We ran r²SCAN on the Ga(Al) defect (next to 8 Al, 2 Sc and 2 Ti) in tetragonal ScTiAl6 in P4/mmm (substitution level 1/24) and found that its substitutional energy is -0.01 eV.
We ran optB88-vdW on the Ta(In) defect in cubic PtIn2 in Fm-3m (substitution level 1/16) (remark: doubtful: it includes the strain energy of another functional's geometry) and found that its substitutional energy is 0.75 eV.